First-principles data

* cubic Laves phase CaAl2: r2SCAN lattice constant a 7.979 Å, density 2.459 g/cm³, mean distance to the nearest neighbour 2.983 Å; vs experiment: a = 8.04 Å (C15 (Cu2Mg type), diffraction), density = 2.405 g/cm³ (X-ray density)
* LuInAl2O6 in P-3m1: r2SCAN+rVV10 volume 11.0 Å³ per atom
* Sb2Se3S in Cm: r2SCAN+D3(BJ) hole mass (harmonic mean over directions) 0.369 m_e, highest zone-centre vibration of the computed cell 326.2 cm⁻¹, energy of mixing from SbSe2 and SbS2 in the C2/m structure -6.824 meV/atom
* KTlSeS in Ima2: LDA formation energy -0.71 eV per atom
* seifertite (silica) in Pbcn: PBEsol static dielectric constant 11.1; vs experiment: SiO2 (phase not stated): static permittivity = 3.9
* TiSiP2 in Pm: r2SCAN density of states within about 0.2 eV of the Fermi level 0.057 states/eV per atom
* Hf2BSe in R3m: HSE06 density of states within about 0.2 eV of the Fermi level 0.327 states/eV per atom, mean Fermi velocity 5.396 10⁵ m/s
* BaSrCa2O2Te2 in P3m1, under biaxial strain of +1.2% in the (0001) plane: B3PW91 computed band gap 3.30 eV